DFT results

| Crystal | Symmetry | System | Method | Remark | Isotropic hyperfine parameter A_iso of ¹⁴N [MHz] | Dipolar hyperfine coupling T of ¹⁴N (A∥ = A_iso + 2T) [MHz] | ¹⁴N nuclear quadrupole coupling constant [MHz] | EFG asymmetry (V_xx − V_yy)/V_zz | Local spin population from Voronoi analysis [electrons] | s-orbital spin population in the atom's PAW sphere [electrons] |
|---|---|---|---|---|---|---|---|---|---|---|
| wurtzite AlN | P63mc | Ga on Al's site next to interstitial H, charge 0, spin 1/2, about Cs symmetry, nucleus: N with 4 Al at 1.88 to 1.93 Å and 1 H at 2.11 Å, 2.11 Å from the atom with the most spin | HSE | this charge is never the stable one | 12.9 | 3.58 | 0.19 | 0.07 | 0.064 | 0.005 |